Computed values

formula; space group; system; theory; remark; result
GeCSi₁₀; Cm, monoclinic; -; PBE; -; mean atomic volume 18.7 Å3/atom
ScNbPS₂; R3m, rhombohedral; two-dimensional crystal, 1 monolayer; PBE; doubtful: it includes the strain energy of another functional's geometry; enthalpy of formation -1.25 eV per atom